Computed values

trigonal TaMoS₃Se (space group P3m1, #156), Sc on the Ta site (Sc_Ta), 1/4 substitution by rSCAN => near-Fermi-level density of states (DOS, window half-width ≈ 0.4 eV) 0.215 states/eV per atom
bcc iron, substitutional Li dopant (Li_Fe), 6.25% Li doping by DFT (PBEsol) => near-Fermi-level density of states (DOS, window half-width ≈ 0.4 eV) 1.001 states/eV per atom, spin polarization around the Fermi energy 14.64 %, net μ_spin per cell 32.52 μB, maximum atom-resolved spin moment 2.277 μB
Nb3VO8 (space group C222) by LAK => near-Fermi-level density of states (DOS, window half-width ≈ 0.4 eV) 0.274 states/eV per atom
rhombohedral Mo₄AlCrN₆ (space group R3, #146) by DFT (PBEsol) => near-Fermi-level density of states (DOS, window half-width ≈ 0.4 eV) 0.392 states/eV per atom
rhombohedral Hf₂CN (space group R3̄m, #166), neutral C vacancy (V_C), supercell of 28 atoms by DFT (r2SCAN) => near-Fermi-level density of states (DOS, window half-width ≈ 0.4 eV) 0.239 states/eV per atom
hexagonal TaNbCN (space group P6₃mc, #186), biaxially strained by -0.8% in the (0001) plane by DFT (PBE) (remark: doubtful: the average over energy may be far from the value at the Fermi level itself, and can even change the other way) => near-Fermi-level density of states (DOS, window half-width ≈ 0.4 eV) 0.297 states/eV per atom
trigonal MoVS₂Se₂ (space group P3m1, #156), neutral Mo vacancy (Vac_Mo), supercell of 24 atoms by DFT (LDA) => near-Fermi-level density of states (DOS, window half-width ≈ 0.4 eV) 0.711 states/eV per atom, net μ_spin per cell 0.000 μB, maximum atom-resolved spin moment 0.000 μB
orthorhombic SrAg₂ (space group Imma, #74) by DFT (r2SCAN) => near-Fermi-level density of states (DOS, window half-width ≈ 0.4 eV) 0.359 states/eV per atom